First-principles data

r2SCAN+rVV10 gives the reaction AsH2C(CH3)3(g) → AsHC(CH3)3* + H* (dissociative adsorption; AsHC(CH3)3 goes to the Ga atom and H to the P atom) at two bonded surface atoms (bare Ga and bare P) on clean GaP(110) (1.25 nm² cell) (remark: charges from the smooth valence density) a QTAIM charge on the reacting P atom at the transition state of -0.72 e, a QTAIM charge on the reacting Ga atom at the transition state of 0.80 e, a QTAIM charge on the reacting As atom at the transition state of 0.31 e and a QTAIM charge on the reacting H atom at the transition state of 0.01 e.